First-principles data

Sc3IrGa5 (Amm2)
functional: r2SCAN
Sc 3d orbital occupancy per atom: 1.8
DOS-weighted average of E − EF over occupied Sc 3d states: -1.88 eV
Ir 5d orbital occupancy per atom: 8.1
DOS-weighted average of E − EF over occupied Ir 5d states: -3.00 eV
Ga 4s orbital occupancy per atom: 1.0
DOS-weighted average of E − EF over occupied Ga 4s states: -7.11 eV

Ra2US6 (P4_2/nmc)
functional: r²SCAN+rVV10
ΔHf: -1.73 eV/atom

BaPtSn2Si (I4mm)
functional: r2SCAN
interband contribution to ε2 at 0.5 eV: 47
interband contribution to ε2 at 0.75 eV: 41
interband contribution to ε2 at 1 eV: 33
interband contribution to ε2 at 1.25 eV: 22
interband contribution to ε2 at 1.5 eV: 15
interband contribution to ε2 at 2 eV: 21

La4Ni2Hg3 (P2/m)
functional: r2SCAN
interband contribution to ε2 at 3 eV: 10
interband contribution to ε2 at 5 eV: 6.1

K5SnBi3 (P21/c)
functional: r²SCAN+rVV10
average K Bader charge: 0.73 e
average Sn Bader charge: 0.14 e
average Bi Bader charge: -1.27 e

Cu2TeS (P-4m2)
functional: r2SCAN
interband contribution to ε2 at 3 eV: 1.5
interband contribution to ε2 at 5 eV: 6.7

Fr2RbYBr6 (Fm-3m)
functional: r²SCAN+rVV10
E above hull: 31 meV atom⁻¹
density ρ: 4.35 g/cm^3
ΔEf with SOC: -2.075 eV/atom

Ba2Au4Ga3Si (P-4m2)
functional: r2SCAN
C11: 110 GPa
C12: 38.3 GPa
C13: 60.5 GPa
C33: 84.6 GPa
C44: 28.4 GPa
C66: 16.4 GPa

TaRh2Cu (Fm-3m)
functional: r2SCAN
shortest Rh–Cu bond length: 2.64 Å
shortest Ta–Rh bond length: 2.64 Å

BaCu2BiSb (P4/nmm)
functional: r²SCAN+rVV10
interband contribution to ε2 at 0.5 eV: 39
interband contribution to ε2 at 0.75 eV: 21
interband contribution to ε2 at 1 eV: 12
interband contribution to ε2 at 1.25 eV: 6.7
interband contribution to ε2 at 1.5 eV: 4.9
interband contribution to ε2 at 2 eV: 10

SrZn2Ga (Amm2)
functional: r2SCAN
D(EF): 0.37 per eV per atom

CaIrF6 (C2/m)
functional: r²SCAN+rVV10
largest on-site spin moment (sphere-integrated): 0.50 μB